DFT results

Within r2SCAN+rVV10, Ba₂AuN in R3̄m is found to have an average volume per atom of 28 Å3/atom. Within r2SCAN+U, SrLaTi₂O₆ in Pc is found to have a formation enthalpy of -3.5 eV per atom.